Calculated properties

compound	space group	system	method	remark	result	experimental value
HfSiC2	P3m1, #156	uniaxial strain ∥ [1-100]: +3%, transverse dimensions constant	PBE	doubtful	reciprocal of the direction-averaged inverse hole effective mass 2.163 m₀	-
ordered Sc0.5In0.5N	P-4m2, #115	+1% biaxial strain in (001), no Poisson relaxation	rSCAN	-	reciprocal of the direction-averaged inverse hole effective mass 1.168 m₀; E_strained − E_unstrained 2.534 meV per atom; mean biaxial stress (tension positive) 3.063 GPa	-
beryllium chloride (BeCl2)	P3121, #152	-	LDA	doubtful	reciprocal of the direction-averaged inverse hole effective mass 4.283 m₀	-
ZnSe	F-43m	on the lattice of ZnS	PBEsol	-	reciprocal of the direction-averaged inverse hole effective mass 0.249 m₀	unstrained ZnSe (phase not stated): hole mass = 0.6 m_e (300 K, zincblende and wurtzite not distinguished)
cristobalite-type BAsO4	I-4	at 6 GPa	MS2	doubtful	reciprocal of the direction-averaged inverse hole effective mass 2.942 m₀	-
Li2InGaTe4	I-4	-	PBEsol	-	reciprocal of the direction-averaged inverse hole effective mass 0.360 m₀; G_VRH 11.28 GPa; VRH Young's modulus 29.80 GPa; highest Gamma-point phonon wavenumber of the calculated cell 333.7 cm-1; mixing enthalpy with respect to I-42d LiGaTe2 and I-42d LiInTe2 1.195 meV per atom; VRH Poisson's ratio 0.321	-
indium aluminum oxide (InAlO3)	R3m, #160	+1.2% (0001) biaxial strain	PBEsol	doubtful	reciprocal of the direction-averaged inverse hole effective mass 1.629 m₀	-
HfSiSe4	I41/amd, #141	-	PBE	-	reciprocal of the direction-averaged inverse hole effective mass 0.842 m₀	-